crystal	space group	method	remark	result
Im-3m Li(110) on P4/mmm PdHg(101)	-	r²SCAN+rVV10	-	work of separation (WoS) 1.91 J m-2; minimum atom–atom distance between film and substrate 2.47 Å; contact potential difference Φ(Li) − Φ(PdHg) -1.41 eV
tetragonal CdBeS2	I-42d, #122	HSE06 with spin-orbit coupling where it matters, averaged at 300 K, over all directions	-	HSE06 mean hole effective mass m_h* 0.84 mₑ
I4/mmm NbGa3(101) on Cmcm CaPtO3(010)	-	r²SCAN+rVV10	this method failed a lab check: work of separation	work of separation (WoS) 3.94 J m-2
ScPt3(110) [Pm-3m]/CuCrO2(01-12) [R-3m] stack	-	r²SCAN+rVV10 with HSE06 band edges	this method failed a lab check: a barrier's change between two metals on one substrate	Schottky barrier Φ_n 1.67 eV; Schottky barrier Φ_p 1.59 eV